We ran r²SCAN+rVV10 on Tl2AuAsSe4 in I-42m and found that its volumetric mass density is 7.81 g/cc and its energy of cohesion is 2.96 eV atom⁻¹.